{"formula": "Ti2Ru3In", "sg": "P4/mmm", "xc": "PET-MAD-S 1.6 (machine-learned potential)", "G_Hill [GPa]": 90.40, "polycrystalline Young's modulus (Hill) [GPa]": 231.7, "stiffness matrix element C11 [GPa]": 379.9, "stiffness matrix element C12 [GPa]": 74.92, "stiffness matrix element C13 [GPa]": 88.37, "stiffness matrix element C33 [GPa]": 329.0}
{"formula": "NbVO5", "sg": "Pmn21", "case": "+2.4% (001) biaxial strain, out-of-plane dimension fixed", "xc": "PBEsol", "lowest ω_opt(Γ) (< 0 if imaginary) [cm-1]": -76.10, "relative permittivity ε_r (electronic contribution, averaged over directions)": 5.386, "orientationally averaged refractive index in the long-wavelength limit": 2.321}
{"formula": "LaCuO2", "sg": "P63/mmc", "case": "under biaxial strain of +1% in the (0001) plane", "xc": "TM", "E(ε) − E(0) [meV per atom]": 1.577, "mean in-plane stress (negative in compression) [GPa]": 1.712}
{"formula": "IrGe", "sg": "P4/nmm", "xc": "LDA", "N(E) within ~0.2 eV of E_F [states/eV per atom]": 0.757, "average v_F [10⁵ m/s]": 4.347}
{"formula": "GaAl5N5P", "sg": "P3m1", "case": "under biaxial strain of +2% in the (0001) plane", "xc": "vdW-DF-cx", "calculated E_gap [eV]": 0.00}
{"formula": "YPt2Cu", "sg": "P4/mmm", "case": "on the lattice of YPt2Pd", "xc": "N12", "lowest ω_opt(Γ) (< 0 if imaginary) [cm-1]": 69.52}
{"formula": "ZnAl4As4Se", "sg": "R3m", "xc": "PBEsol+SOC", "hole effective mass (harmonic mean over directions) [m₀]": 0.266}
{"formula": "AlGa2Ge", "sg": "P4/mmm", "xc": "MS-B86bl", "N(E) within ~0.2 eV of E_F [states/eV per atom]": 0.383}
{"formula": "CaZnO2", "sg": "P3121", "xc": "MACE-MPA-0 (machine-learned potential)", "atomic volume [Å3/atom]": 14.4}
{"formula": "Ga2BiSbO8", "sg": "Cmmm", "xc": "HSE06", "atomic volume [Å3/atom]": 11.2}
{"formula": "Lu3GeSe2", "sg": "Immm", "xc": "PBEsol", "atomic volume [Å3/atom]": 22.0}
{"formula": "Pd7Li", "sg": "Fm-3m", "case": "lattice fixed to that of Pd7Ni", "xc": "HSE06", "lowest ω_opt(Γ) (< 0 if imaginary) [cm-1]": 94.66}